Calculations on Fe3Co2Ga3 (Cmmm) with r2SCAN yield a crystallographic density Dx of 8.53 g/cm3, a formation energy ΔEcp relative to the most competing phases of 111 meV atom⁻¹, a cohesive energy Ec of 4.06 eV atom⁻¹ and a DOS at the Fermi level of 0.62 per eV per atom.
With r2SCAN, we obtain for triclinic Sr2CaHgHf2ZrTiO12 (P1, triclinic) a crystallographic density Dx of 7.11 g/cm3, a formation energy ΔEcp relative to the most competing phases of 53 meV atom⁻¹ and a cohesive energy Ec of 6.41 eV atom⁻¹.